[r2SCAN] Li8S3O (space group Pm-3m) (remark: doubtful: the cell and its end members may not have kept one structure): Li2O–Li2S mixing energy (Fm-3m endmembers as reference) = 88.87 meV/atom